First-principles data

We ran DD-PBE0 on HSE06 geometries on the complex formed by a Ca dopant on an Al site and a Ca dopant on an Al site in wurtzite aluminum nitride (charge +1, spin 3/2, about C1 symmetry, nucleus: Al with 4 N at 1.86 to 1.90 Å, 3.92 Å from the atom with the most spin) (remark: the ground state is unsure) and found that its ²⁷Al nuclear quadrupole coupling constant (NQCC) is 6.51 MHz and its spin density integrated over the atom's Voronoi cell is -0.004 electrons.